{"formula": "V_O–2H complex near the interface of m-HfO2(001) on a-SiO2", "case": "0.2 Å into the monoclinic HfO2 from interface 1", "xc": "HISS", "remark": "one site in one model; a metastable level in HSE06; the passivant doesn't stay bonded at the defect; a nearby site is lower; a lower state of another sort isn't counted; includes a wider rearrangement of the stack; the same calculation in HSE06 missed its lab check", "CTL (+3/+2) relative to the m-HfO2 VBM [eV]": 1.41}